DFT results

amorphous HfO₂ film surface with an areal OH density of 6.7/nm², H2O adsorbed on a full inhibitor layer of 1-octanethiol (bound by OctSH + OH* → C8H17S* + H2O; 4.2 per nm²), 1.19 nm² cell; transition-state theory on rev-vdW-DF2//r2SCAN+rVV10 (remark: r2SCAN+rVV10 missed its lab check on layers' densities and losses; one patch of a glass that a learned potential made); Arrhenius activation energy of molecular desorption (250 °C) 0.87 eV; log10 of the rate constant of molecular desorption in s⁻¹ (150 °C) 6.3; log10 of the rate constant of molecular desorption in s⁻¹ (250 °C) 8.3; log10 of the rate constant of molecular desorption in s⁻¹ (350 °C) 9.6; log10 of the rate constant of molecular desorption in s⁻¹ (450 °C) 10.5